Simulation summary

Q: What does r2SCAN+rVV10 give for the reaction 1/2 S2(g) → S(surface) on 4H polytype SiC(11-20), adsorbed S coverage 0.9 nm⁻² on the initially clean surface (simulation cell with a 1.07 nm² cross-section parallel to the surface) (remark: this method missed its lab check on metals)?
A: The coverage-averaged reaction energy, 0 → this coverage is -2.10 eV.

Q: What does PBEsol ΔSCF on r2SCAN+rVV10 geometries give for a C atom (bonded to 3 H and Si; one of 3 alike) of intact adsorbed SiMe3(NMe2) on bare (100)-oriented copper surface (adsorbate coverage of 0.99 per nm²) (remark: not checked against measurements; the hole is probably overscreened in this small cell)?
A: The core-level C 1s binding-energy shift (relative to C bonded to 3 H and Si in gaseous SiMe3(NMe2), after adding the adsorbate-free surface's work function) is -0.70 eV.

Task: estimate the r²SCAN result for Sn on Ga's site near the interface of amorphous HfO2 on amorphous InGa3Zn2O8 (6.3 Å into the amorphous InGa3Zn2O8 from interface 1, at a site bonded to 5 O, Fermi level at the VBM of amorphous InGa3Zn2O8, against grey Sn and α-Ga) (remark: one site in one model; not checked against measurements).
Answer: formation energy (q = +1) -0.60 eV

Q: What does harmonic transition-state theory on RPBE//rev-vdW-DF2 give for Mo(PF3)6(ads) → Mo(PF3)5(ads) + PF3(ads) on I-covered Mo(110), initial I coverage 3.4 atoms nm⁻² (1.75 nm² of surface per periodic cell) (remark: a ligand is bound by another atom than usual; the barrier may be too high, as the path starts above the reactants' lowest state; only an estimate, as no saddle converged; the reactant is unbound in this method, so this means little)?
A: The 200 °C forward rate constant, log10(k/s⁻¹) is 0.0, the 300 °C forward rate constant, log10(k/s⁻¹) is 2.5 and the 400 °C forward rate constant, log10(k/s⁻¹) is 4.3.

Task: estimate the r2SCAN+rVV10//rev-vdW-DF2 result for the conversion of adsorbed NH3 to adsorbed NH2 plus adsorbed hydrogen on Ru(10-15) covered beforehand by 0.6 p-cymene per nm² (1.69 nm² cell, cymene: p-cymene) (remark: the same calculation in rev-vdW-DF2 missed its lab check on clean surfaces' barriers; the barrier may be too high, as the path starts above the reactants' lowest state; the search may have missed a lower arrangement of the layer; the clean surface's cell may differ in width).
Answer: transition-state destabilisation relative to the clean surface, both energies referenced to the gas (positive = less stable) 0.20 eV

Q: What does HSE give for Ti on Al's site in zinc-blende AlAs (F-43m) (net spin 1 μB at charge 0 and 2 μB at charge -1)?
A: The transition level ε(0/-) measured from the VBM is 1.68 eV and the transition level ε(0/-) measured down from the CBM is 0.40 eV.

Task: estimate the DD-RSH-CAM result for a substitutional Cr impurity at the Ge site in Ge4Se3S (P-1) (ordered alloy, host site 2i (neighbors: 1 × S, 2 × Se, ⟨d⟩ = 2.53 Å)) (remark: this method missed its lab check).
Answer: only thermodynamically stable charge state 0.00 e

Task: estimate the rev-vdW-DF2//r2SCAN+rVV10 result for the ligand transfer F* + AlH(CH3)2 → H* + AlF(CH3)2, which hands H to a top Si atom (originally bonded to 3 O and 1 F) on a-SiO2 with 4.1 F/nm² (simulation cell with a 1.45 nm² cross-section parallel to the surface) (remark: r2SCAN+rVV10 missed its lab check on barriers; a higher saddle may lie on the way; one patch of a glass that a learned potential made; the surface is metastable, as it has a lower form).
Answer: energy barrier from the adsorbed state 0.34 eV, E_TS − E_separated reactants -0.23 eV, reverse barrier from the adsorbed products 0.50 eV and overall barrier including desorption (largest rise from any state to a later one) 0.34 eV

Task: estimate the r2SCAN ΔSCF on r2SCAN+rVV10 geometries result for a surface Al atom (bonded to 2 F and 2 O, and to F of the adsorbate; 1.0 Å below the adsorbate-free surface's top heavy atom) beside reacted F2 (split into 2 × F (on Al)) on a-Al2O3 (7.2 F/nm²) (adsorbate coverage of 0.90 per nm²) (remark: its lab check passed, but had no case like this; one small patch, and a learned potential made the glass; the surface is metastable, as it has a lower form; other products may be lower).
Answer: Al 2p3/2 core-level shift with respect to the substrate line 0.36 eV, Al 2p3/2 XPS shift due to initial-state effects, measured from the substrate's own peak -0.22 eV and ΔBE_final(Al 2p3/2) vs. substrate peak 0.58 eV

Task: estimate the DD-PBE0 on HSE06 geometries result for Pb on Zr's site in monoclinic ZrO2 (P21/c) (charge -1, spin 1/2, about C1 symmetry, nucleus: O with 2 Zr at 2.03 to 2.06 Å and 1 Pb at 2.30 Å, 2.3 Å from the atom with the most spin) (remark: this charge is never the stable one; the sign means little, as η is near 1).
Answer: quadrupolar coupling constant χ of oxygen-17 1.05 MHz

Q: What does DD-PBE0 on r2SCAN+rVV10 geometries give for the 16-formula-unit anatase TiO2 cell containing 1 Er_Ti and 1 F_O (lowest-energy configuration found, zero stress, space group Pm) (remark: not checked against measurements; 4f levels left out)?
A: The calculated electronic band gap is 3.61 eV.

Q: What does RPBE give for BAs (F-43m) (strained along the (110) plane normal, no lateral cell relaxation) (remark: not checked against measurements)?
A: The theoretical strength in uniaxial strain, taken at the first true-stress peak is 29.7 GPa and the engineering tensile strain at peak stress is 24 %.

Task: estimate the r2SCAN ΔSCF on r2SCAN+rVV10 geometries result for an Al atom (bonded to 3 C, and to F of the surface) of intact adsorbed AlMe3 on AlN(0001), with three F for every four top Al atoms (coverage 1.00 per nm²) (remark: its lab check passed, but had no case like this; the slab has an unscreened polarization field; a bond of the surface opens).
Answer: ΔBE_final(Al 2p3/2) vs. substrate peak 0.56 eV

Q: What does r2SCAN+rVV10 give for a free-standing (001) film of 6 cation layers cut from polar orthorhombic (Pca21) Hf0.5Zr0.5O2 (polar axis c, Hf and Zr in alternate planes, 1×2 cell, with 2 × (OH⁻ added on the positive face and H⁺ added on the negative face), doped with 1 Zn for Hf and 1 O vacancy per 53 Å² cell, dopants in the outermost cation layer at the polarization's positive face) (remark: not checked against measurements; the doped film is only metastable; sensitive to the arrangement of H)?
A: The Δ[E_vac(+P face) − E_vac(−P face)] on doping is 0.05 eV.

Task: estimate the HSE06 on r2SCAN geometries result for an In atom (with a share of the trapped electrons; neighbours O at 2.14, 2.18 and 2.23 Å; nearest metal Ga at 2.65 Å; 2.83 Å from the defect) at interstitial H (charge -1; as a hydroxyl; nearest metals Zn at 2.6 Å, Zn at 2.6 Å, Zn at 2.6 Å, Ga at 2.7 Å and Zn at 2.7 Å) in amorphous In-Ga-Zn oxide (In:Ga:Zn = 1:3:6) (remark: such values missed their lab check, which had only other elements; a learned potential made the glass; metals trap two of the electrons, and in HSE06 such forms are almost never as stable as charge +1; includes a lasting rearrangement of the glass).
Answer: ¹¹⁵In quadrupolar coupling constant C_Q 315 MHz and asymmetry η_Q of the quadrupole coupling tensor 0.80

Task: estimate the LC-ωPBE-D3(BJ)/SMD//B3LYP-D4 with no outer waters and a literature proton hydration energy result for the aqueous acid–base equilibrium [Cd(C2O4)(H2O)4] ⇌ [Cd(C2O4)(OH)(H2O)2]⁻ + H⁺ + H2O (ligand, in any protonation state: oxalate) (remark: the same calculation in ωB97M-V/SMD missed its lab check; the method's mean absolute error on like measurements is 4.1 log units).
Answer: acid dissociation constant (pKa) at 25 °C 11.3

Task: estimate the r2SCAN on HSE06 geometries result for Mn on Ga's site in β-Ga2O3 (C2/m) (charge -1, spin 5/2, on the Ga site with 6 O at a mean 2.00 Å, about Cs symmetry, nucleus: Ga with 4 O at 1.84 Å, 3.49 Å from the atom with the most spin, mean of 2 alike) (remark: the isotropic part lacks core polarization; in a test radical the isotropic part was over 25% off the all-electron value).
Answer: ⁶⁹Ga isotropic hyperfine coupling 4.92 MHz and Ga-69 dipolar hyperfine constant A_dip (A∥ = A_iso + 2A_dip) 0.36 MHz

Q: What does RPBE//rev-vdW-DF2 give for the reaction MoF5(g) + 39/4 SiH2Cl2(g) → MoSi2(s) + 5/4 SiF4(g) + 13/2 SiHCl3(g) + 13/2 H2(g) (remark: this method missed its lab check, putting depositions too far uphill)?
A: The reaction energy from total electronic energies is -6.55 eV, the Gibbs free energy of reaction at 200 °C and 1 bar partial pressure of each gas is -7.71 eV, the Gibbs free energy of reaction at 300 °C and 1 bar partial pressure of each gas is -7.91 eV and the Gibbs free energy of reaction at 400 °C and 1 bar partial pressure of each gas is -8.12 eV.

Task: estimate the TASK on r2SCAN geometries result for 2H-CdSe (P6₃mc) with Cl substituting for 2.78% of the Se, 4.9×10²⁰ cm⁻³ (non-SOC calculation, ordered array of charge-neutral dopants, undoped r2SCAN+rVV10 cell parameters) (remark: the same calculation in HSE06 missed its lab check).
Answer: rigid-band blue shift of the absorption edge of the undoped host at the same electron density 1.101 eV, m*_e,opt of the undoped host in the RBA at matched carrier density 0.341 mₑ and unscreened Drude plasma frequency of the pure host with equivalent rigid-band electron doping 1.41 eV

Q: What does PBE0-D3(BJ)//ωB97X-D3(BJ) give for the reactant complex of the gas-phase silylation Cu(acac)2 + SiHCl3 → Cu(SiCl3)(acac) + Hacac (doublet; Hacac: acetylacetone (enol), acac: acetylacetonate) (remark: not checked against measurements)?
A: The ΔH(298 K) relative to separated reactants is -26.1 kJ mol⁻¹.

Q: What does GGA-PBEsol give for Ag_6 cluster adsorbed on Rh(111) (unreacted adsorbed state) (remark: the same calculation in r2SCAN+rVV10 missed its lab check)?
A: The heaped or upright minus flat-lying energy difference is 0.70 eV.

Task: estimate the HSE result for NH2-for-Te substitution in a suspended 2H-MoTe2 monolayer (remark: the defect holds the carrier little better than the perfect sheet does; the same atoms are lower as another defect; such values missed their lab check).
Answer: transition level ε(-/2-) measured from the VBM 1.85 eV, transition level ε(-/2-) measured down from the CBM -0.28 eV and (-1/-2) transition level referenced to vacuum -3.36 eV

Task: estimate the HSE06-D3(BJ)//r2SCAN+rVV10 with a CCSD(T) cluster correction result for the etch step FNO(g) → F (held as an anion, near the surface but with no covalent bond to it) + NO (near the surface, with no covalent bond to it), with none of the surface's bonds parted, where the NO is held as a cation (the first reaction of FNO near the Si-Si back bond of (*Si)2(*SiCl)SiCl) on Si(100)-(2×1), with one Cl on each dimer atom (1.18 nm² cell) (remark: not checked against measurements).
Answer: E_ads of the reactant (negative if bound) -0.04 eV and E_rxn (product minus isolated reactants) -0.03 eV

Task: estimate the PBEsol on r2SCAN+rVV10 geometries result for Y in place of Hf at the 180° domain wall on (010) in polar orthorhombic (Pca21) Hf0.5Zr0.5O2 (with the tetragonal pattern kept and the polar layers in register, cations ordered in planes that alternate along c, at -1% biaxial strain across the polar axis, charge -1, defect at (0, 0, 0) of the non-polar parent's cell, one defect per 53 Å² of wall) (remark: not checked against measurements; uncorrected for its images' field, which can attract the wall).
Answer: magnitude of the defect energy difference between the two domains 0.000 eV

Task: estimate the PBE0-D3(BJ)//ωB97X-D3(BJ) result for the gas-phase dissociation Co(CO)2(NO)(py) → Co(CO)2(py) + NO (py: pyridine) (remark: not checked against measurements).
Answer: bond cleavage energy at 0 K 1.95 eV

Task: estimate the r2SCAN+rVV10//rev-vdW-DF2 result for the reaction ZrCpCl3* → ZrCpCl2* + Cl* on Si-terminated ZrSi2(021) (axes c < a < b) (remark: this method puts whole depositions too far uphill).
Answer: reaction energy relative to isolated adsorbed species, without coadsorbate interactions -1.14 eV

Q: What does r²SCAN give for an In atom (bonded to 6 O and 1 H; to 7 O without the defect; 2.14 Å from the defect) at an O vacancy holding one H (charge -1; as H on metal; the missing O was bonded to 3 In and 1 Zn; nearest metals In at 1.9 Å, Zn at 2.2 Å, In at 2.3 Å, In at 2.5 Å and Ga at 3.2 Å) in amorphous InGaZnO_x (In/Ga/Zn molar ratio 4/1/1) (remark: such values missed their lab check, which had only other elements; a learned potential made the glass; it may ionize in a larger cell; metals trap two of the electrons, and in HSE06 such forms are almost never as stable as charge +1)?
A: The ¹¹⁵In quadrupolar coupling constant C_Q is -221 MHz and the asymmetry η_Q of the quadrupole coupling tensor is 0.58.

Task: estimate the r²SCAN result for interstitial He (He_i) diffusion in Al (Fm-3m) (at the top of the highest barrier on the 3D diffusion pathway, 4 Al neighboring He).
Answer: shortest He-Al interatomic distance 2.04 Å, distance from He to the nearest ideal Al lattice site 1.63 Å and He hop length 1.73 Å

Q: What does TASK give for F on N's site with added H near the interface of SiO2 on the polar faces of GaN (interface 1 (SiO2 on Ga-polar GaN(0001)), 3.2 Å into the GaN) (remark: one site in one model; an unsure charge correction; its depth differs with its charge; the same calculation in HSE06 missed its lab check)?
A: The ε(+3/+1) − E_VBM, GaN is 1.12 eV.

Task: estimate the r2SCAN + harmonic transition-state theory result for I migration by the interstitial mechanism in CoSi (P213) (at rest I takes a site of Si and pushes that atom out) (remark: not checked against measurements; the small cell strains the interstitial, raising its energy; the small cell strains the saddle, raising its energy; one saddle of the network is mostly a move of host atoms, with an assumed prefactor; most of the impurity would be trapped at vacancies, so a measured diffusivity would be lower).
Answer: base-10 logarithm of the diffusivity D (m²/s) at 100 °C -44.2, base-10 logarithm of the diffusivity D (m²/s) at 400 °C -28.1, base-10 logarithm of the diffusivity D (m²/s) at 800 °C -20.6, diffusion E_a (local Arrhenius slope, 400 °C) 2.68 eV and log10 D_0 (D_0 in m²/s, T = 400 °C) -8.0

Q: What does ωB97M-V/SMD//B3LYP-D4 with 12 explicit outer waters give for [Hf(C2O4)2(OH)(H2O)2]⁻ in aqueous solution (pentagonal bipyramidal, singlet, ligand bound by 4 carboxyl O; ligand, in any protonation state: oxalate)?
A: The intrinsic atomic orbital charge summed over the explicit outer waters is -0.03 e.

Q: What does DD-PBE0 on HSE06 geometries give for a substitutional Ir impurity at the Hf site in baddeleyite-type HfO2 (charge -2, spin 1/2, about C1 symmetry, nucleus: Hf with 7 O at 2.04 to 2.21 Å, 3.56 Å from the atom with the most spin) (remark: this charge is never the stable one)?
A: The spin-up minus spin-down electron count in the atom's Voronoi cell is 0.001 electrons.